{"compound": "Rb₄SiCN₄", "space_group": "No. 12", "method": "DFT-PBEsol", "polycrystalline shear modulus in the Voigt-Reuss-Hill approximation [GPa]": 9.75, "VRH-averaged elastic modulus E [GPa]": 25.94, "Poisson's ratio (Voigt–Reuss–Hill average)": 0.331, "polycrystalline longitudinal sound velocity [km s⁻¹]": 3.436, "transverse sound velocity v_t of the polycrystalline aggregate [km s⁻¹]": 1.728}
{"compound": "SrFe₂Sb₂", "space_group": "No. 164", "system": "lattice parameters set to SrMn₂Sb₂ values", "method": "PBEsol+DMFT", "maximum long-time d-shell magnetic moment in the paramagnetic phase [μB]": 2.457, "largest equal-time local magnetic moment of any d shell [μB]": 2.688}
{"compound": "Rh₄Co", "space_group": "No. 87", "method": "MACE-MPA-0 (machine-learned potential)", "lowest optical-branch frequency at the BZ center (negative for an imaginary mode) [cm⁻¹]": 139.5}
{"compound": "Ba₃Sr₄O₇", "space_group": "No. 71", "method": "r2SCAN+D4", "formation enthalpy [eV atom⁻¹]": -2.89}
{"compound": "TaTiRu3Co3", "space_group": "P4mm", "method": "SevenNet-0 (machine-learned potential)", "remark": "without LO-TO splitting", "maximum zone-center phonon frequency (no LO-TO splitting) [cm⁻¹]": 217}
{"compound": "Ti₂Pt₂Ni₂InAl", "space_group": "No. 115", "method": "hybrid DFT (HSE06)", "mean atomic volume [Å³ per atom]": 14.6}
{"compound": "NaSbSe₂", "space_group": "No. 166", "method": "DFT-PBEsol", "mean atomic volume [Å³ per atom]": 25.3}
{"compound": "27R-carborundum", "system": "+1.6% biaxial strain parallel to (0001), zero out-of-plane strain", "method": "GFN1-xTB (tight binding)", "energy difference ΔE with respect to the unstrained lattice [meV/atom]": 9.110, "mean in-plane normal stress in the tension-positive convention [GPa]": 7.804}
{"compound": "Bi₁₂SnO₂₀", "space_group": "No. 197", "system": "uniaxial strain ∥ [111]: -3.6%", "method": "hybrid DFT (HSE06)", "mean atomic volume [Å³ per atom]": 16.3}
{"compound": "Cu₂In₂Sb", "space_group": "No. 164", "method": "DFT-PBEsol", "remark": "without LO-TO splitting", "maximum zone-center phonon frequency (no LO-TO splitting) [cm⁻¹]": 152}
{"compound": "TiZrAg", "space_group": "No. 107", "method": "DFT-PBEsol", "direction-averaged ρλ [10⁻¹⁶ Ω m²]": 15.92, "bulk resistivity × MFP, basal plane [10⁻¹⁶ Ω m²]": 17.90, "c-axis resistivity–mean free path product [10⁻¹⁶ Ω m²]": 13.04, "Poisson's ratio (Voigt–Reuss–Hill average)": 0.329, "polycrystalline longitudinal sound velocity [km s⁻¹]": 4.923, "transverse sound velocity v_t of the polycrystalline aggregate [km s⁻¹]": 2.485}
{"compound": "MgPb₂S₂Se", "space_group": "No. 71", "method": "AM05", "formation enthalpy [eV atom⁻¹]": -0.72}